According to GGA-PBEsol, Mg_5 on single-layer WSe$_{2}$ (lowest-energy geometry found, no chemical reaction with the support) (remark: the same calculation in r2SCAN+rVV10 missed its lab check) has an E$_{b}$ = [n E$_{adatom}$/slab − E$_{cluster}$/slab − (n − 1) E$_{slab}$]/n of 0.45 eV, a binding energy of one atom to the rest of the adsorbed cluster, relative to an isolated adatom (positive if bound) of 0.73 eV, a formation energy per atom relative to the bulk metal of 0.96 eV, an energy released per atom on forming the adsorbed cluster from free gas-phase atoms (positive if exothermic) of 0.75 eV and a binding energy relative to separate adsorbed clusters of 3 and 2 atoms (positive if bound) of 0.83 eV. At the r2SCAN+rVV10 level, Au2/H-Si(111), with one H on every top Si atom (most stable structure found, including reactions with the surface) (remark: this method missed its lab check; it reacts with the surface, and a lower structure may well be missing) shows an E$_{b}$ = [n E$_{adatom}$/slab − E$_{cluster}$/slab − (n − 1) E$_{slab}$]/n of 1.44 eV, a formation energy per atom relative to the bulk metal of 1.22 eV and an energy released per atom on forming the adsorbed cluster from free gas-phase atoms (positive if exothermic) of 2.60 eV. At the GGA-PBEsol level, a 2-atom Sb cluster on monolayer MoS2 (lowest form found, unreacted with the surface) (remark: the same calculation in r2SCAN+rVV10 missed its lab check) shows an E$_{b}$ = [n E$_{adatom}$/slab − E$_{cluster}$/slab − (n − 1) E$_{slab}$]/n of 1.37 eV, a binding energy of one atom to the rest of the adsorbed cluster, relative to an isolated adatom (positive if bound) of 2.74 eV and an energy released per atom on forming the adsorbed cluster from free gas-phase atoms (positive if exothermic) of 1.84 eV. According to RPBE, Ti_5 on tetragonal W$_{2}$N (β-Mo$_{2}$N type), clean (001) surface (lowest-energy geometry found, no chemical reaction with the support) (remark: the same calculation in r2SCAN+rVV10 missed its lab check; a larger cell may hold a lower, longer shape; rests on an intact structure that is metastable against reacting with the surface; the surface is metastable, as it has a lower form) has an E$_{b}$ = [n E$_{adatom}$/slab − E$_{cluster}$/slab − (n − 1) E$_{slab}$]/n of 0.44 eV, a binding energy of one atom to the rest of the adsorbed cluster, relative to an isolated adatom (positive if bound) of 0.31 eV, a formation energy per atom relative to the bulk metal of 0.00 eV, an energy released per atom on forming the adsorbed cluster from free gas-phase atoms (positive if exothermic) of 4.81 eV and a binding energy relative to separate adsorbed clusters of 3 and 2 atoms (positive if bound) of 1.41 eV. According to HSE06+D3(BJ)//r2SCAN+rVV10, a 6-atom Mo cluster on α-cristobalite SiO2(101) with 4.9 Si-CH3 per nm² (lowest form found, unreacted with the surface) (remark: the same calculation in r2SCAN+rVV10 missed its lab check; rests on an intact structure that is metastable against reacting with the surface) has an E$_{b}$ = [n E$_{adatom}$/slab − E$_{cluster}$/slab − (n − 1) E$_{slab}$]/n of 2.23 eV, an energy released per atom on forming the adsorbed cluster from free gas-phase atoms (positive if exothermic) of 2.61 eV and a binding energy relative to separate adsorbed clusters of 4 and 2 atoms (positive if bound) of 4.42 eV. At the HSE06+D3(BJ)//r2SCAN+rVV10 level, a 2-atom Rh cluster on Si0.5Ge0.5(100)-(2×1), with one H on each dimer atom (lowest form found, including any reaction with the surface) (remark: the same calculation in r2SCAN+rVV10 missed its lab check; an atom lies within the surface; it reacts with the surface, and a lower structure may well be missing) shows an E$_{b}$ = [n E$_{adatom}$/slab − E$_{cluster}$/slab − (n − 1) E$_{slab}$]/n of 0.05 eV and an energy released per atom on forming the adsorbed cluster from free gas-phase atoms (positive if exothermic) of 4.35 eV. According to GGA-PBEsol, a 3-atom Pt cluster on TiN(111), with a full layer of O in the places of the next N (lowest form found, unreacted with the surface) (remark: the same calculation in r2SCAN+rVV10 missed its lab check; a much lower form may have been missed; rests on an intact structure that is metastable against reacting with the surface; an idealized termination) has an E$_{b}$ = [n E$_{adatom}$/slab − E$_{cluster}$/slab − (n − 1) E$_{slab}$]/n of 1.62 eV, a binding energy of one atom to the rest of the adsorbed cluster, relative to an isolated adatom (positive if bound) of 3.16 eV and a formation energy per atom relative to the bulk metal of 2.76 eV. At the GGA-PBEsol level, W3 cluster on Ru(0001) (lowest-energy geometry found, no chemical reaction with the support) (remark: the same calculation in r2SCAN+rVV10 missed its lab check) shows an E$_{b}$ = [n E$_{adatom}$/slab − E$_{cluster}$/slab − (n − 1) E$_{slab}$]/n of 0.02 eV, a binding energy of one atom to the rest of the adsorbed cluster, relative to an isolated adatom (positive if bound) of 0.28 eV, a formation energy per atom relative to the bulk metal of 1.47 eV and an energy released per atom on forming the adsorbed cluster from free gas-phase atoms (positive if exothermic) of 7.68 eV.